transition-state theory on r²SCAN+rVV10 run on a-SiO2 (4.1 OH/nm²), reaction O-H* + MoO2Cl2 → O-MoO2Cl* + HCl at a full inhibitor layer of (diethylamino)trimethylsilane (bound by SiMe3(NEt2) + H* → SiC3H9* + C4H11N; 2.8 per nm²), less one molecule per cell,, cell footprint 1.45 nm², gas pressure set to 10 Pa (remark: not checked against measurements; one patch of a glass that a learned potential made; the slab has a lower form; with estimated vibrations) finished: lg(k_des/s⁻¹) for gaseous product desorption, T = 400 °C = 12.0, log10 of the reactive uptake coefficient at 400 °C = -5.9